DFT results

Q: What does r2SCAN+rVV10 give for CaSnSe2 (space group P4/mmm)?
A: The incompressibility is 55 GPa.

Q: What does HSE06 hybrid DFT give for LiGaSi$_{2}$O$_{6}$ clinopyroxene (space group C2/c)?
A: The calculated smallest direct gap is 6.75 eV and the calculated E$_{g}$^SOC is 6.59 eV.

Q: What does perturbation theory (r2SCAN) give for SrIn$_{2}$P$_{2}$ (space group P6$_{3}$/mmc)?
A: The optical dielectric constant (AMSET input) is 10.0.

Task: estimate the r2SCAN+rVV10 result for LiFeP (space group P4/nmm).
Answer: magnetic moment per atom 0.0 μB per atom

Q: What does the Boltzmann equation for a metal (r2SCAN, scaled by Ziman's formula, with PBEsol's spin-orbit correction) give for HfNbB$_{2}$ (space group Amm2)?
A: The phonon-limited resistivity at 77 K from the Ziman formula (r2SCAN, including any spin-orbit correction) is 1.17 uOhm cm.

Q: What does HSE06 with spin-orbit coupling where it matters, at 300 K give for Ga3PSe3 (space group R3m)?
A: The density of states effective mass of holes calculated with the HSE06 hybrid functional is 0.85 m0 and the HSE06 electron DOS mass is 0.28 m0.

Task: estimate the HSE06 hybrid DFT result for zirconium orthogermanate (space group Cmmm).
Answer: calculated bandgap energy 3.1 eV

Task: estimate the HSE06 hybrid DFT result for Ca$_{2}$AlPN$_{4}$ (space group Pmmn).
Answer: volume 12 Å³ per atom